According to rev-vdW-DF2, NbO₂(NO₃) in C2/c, No. 15 has a theoretical density of 3.47 g/cc and an energy above the convex hull of competing phases of 21 meV/atom. At the r²SCAN level, Ba3Ca4H12Cl2 in P-6 shows a theoretical density of 3.23 g/cc, an energy above the convex hull of competing phases of 56 meV/atom and a cohesive energy E_c of 3.10 eV atom⁻¹. According to r²SCAN+rVV10, Cu₂NiGe in Pmmn, No. 59 has a theoretical density of 9.16 g/cc, an energy above the convex hull of competing phases of 61 meV/atom, a cohesive energy E_c of 4.39 eV atom⁻¹ and an electronic DOS g(E_F) of 0.34 per eV per atom. At the r²SCAN level, La3NdNi4 in P3m1 shows a theoretical density of 6.42 g/cc, an energy above the convex hull of competing phases of 26 meV/atom and an electronic DOS g(E_F) of 1.09 per eV per atom.